Simulation summary

| compound | symmetry | method | volume [Å³ per atom] |
|---|---|---|---|
| Pb₂SeTe | Cm, #8 | GGA-PBEsol | 30.8 |
| GeSi₄ | R3m, #160 | Tersoff (force field) | 20.5 |